ordered MgSi0.25Ge0.75P0.5As1.5 (space group P1, #1) / r2SCAN / mh* (harmonic average over directions) 0.251 mₑ / E_mix (ref. Mg2Si2PAs3 and Mg2Ge2PAs3, both C2) 0.394 meV/atom
ordered PbHf2.5Zr0.5O7 (space group Pm, #6) / PBEsol / mh* (harmonic average over directions) 2.149 mₑ / E_mix (ref. PbZr3O7 and PbHf3O7, both P21/m) -0.473 meV/atom
magnesium iodide (space group R-3m, #166), free-standing 2D crystal, layer count 1 / LDA / mh* (harmonic average over directions) 0.744 mₑ
ordered Ba0.5Sr0.5Se0.75Te0.25 (space group Pmmm, #47) / r2SCAN / mh* (harmonic average over directions) 0.477 mₑ / GH 23.79 GPa / E_VRH 59.19 GPa / E_mix (ref. Ba4Se3Te and Sr4Se3Te, both Pmmm) 34.65 meV/atom / Voigt-Reuss-Hill Poisson ratio ν_VRH 0.244 / polycrystalline longitudinal sound velocity 3.861 km s⁻¹
Sn2TeS6 (space group P-31m, #162) / r²SCAN+D3(BJ) / mh* (harmonic average over directions) 1.475 mₑ
magnesium germanium nitride (space group I-42d, #122) / LDA / mh* (harmonic average over directions) 0.557 mₑ
HfTeH2 (space group R3m, #160) / r2SCAN / mh* (harmonic average over directions) 0.272 mₑ
ScIn2N3 (space group Immm, #71) / r2SCAN / mh* (harmonic average over directions) 0.456 mₑ
ordered BaIn1.5Ga0.5O4 (space group R-3m, #166) / PBEsol+D3 (remark: doubtful) / mh* (harmonic average over directions) 2.658 mₑ
BeSiP2 (space group Pmn2_1, #31) / rSCAN / mh* (harmonic average over directions) 0.469 mₑ
BaSrZrMnO6 (space group F-43m, #216) / mBJ (remark: not the ground state; doubtful) / mh* (harmonic average over directions) 1.387 mₑ
Ga6Se5S (space group Cm, #8), free-standing 2D crystal, thickness of 2 layers / HSE06+D3(BJ) (remark: doubtful) / mh* (harmonic average over directions) 3.439 mₑ
Sc2MoO6 (space group P4_2/mnm, #136) / r2SCAN / mh* (harmonic average over directions) 2.212 mₑ
ordered K2.5Rb1.5ThSe4 (space group P1, #1) / PBEsol (remark: doubtful) / mh* (harmonic average over directions) 1.342 mₑ
Sr2InGaO5 (space group Ima2, #46) / PBEsol (remark: doubtful) / mh* (harmonic average over directions) 0.708 mₑ
In2GaTeSe2 (space group Cm, #8) / SG4 / mh* (harmonic average over directions) 0.196 mₑ
ordered OsSi0.5Ge0.5 (space group P2_1, #4) / TPSS (remark: doubtful) / mh* (harmonic average over directions) 1.209 mₑ
Ge3S2I2 (space group C2/m, #12), free-standing 2D crystal, thickness of 2 layers / LDA (remark: doubtful) / mh* (harmonic average over directions) 0.143 mₑ
In3Al2P2As3 (space group Imm2) / PBEsol / mh* (harmonic average over directions) 0.141 mₑ / GH 33.29 GPa / E_VRH 85.62 GPa / Voigt-Reuss-Hill Poisson ratio ν_VRH 0.286 / Vickers hardness HV from an empirical formula 5.027 GPa
BaZnS2 (space group P4_2/m, #84) / MGGAC / mh* (harmonic average over directions) 0.927 mₑ
K3NaOBr2 (space group I4mm, #107) / rSCAN (remark: doubtful) / mh* (harmonic average over directions) 1.578 mₑ
Ba2UMnS6 (space group Fm-3m, #225) / HSE06 / mh* (harmonic average over directions) 0.580 mₑ / maximum spin magnetic moment on a single atom 4.217 Bohr magnetons
WZ indium arsenide / HSE06 / mh* (harmonic average over directions) 0.073 mₑ / GH 29.49 GPa / E_VRH 75.63 GPa / elastic tensor component C11 100.6 GPa / elastic tensor component C12 41.68 GPa / elastic tensor component C13 30.26 GPa; vs experimental value: InAs (F-43m): hole mass 0.4 m_e (single value), shear modulus 28 GPa, Young's modulus 74 GPa
sodium strontium orthoborate (space group C2/m, #12) / PBEsol (remark: doubtful) / mh* (harmonic average over directions) 2.633 mₑ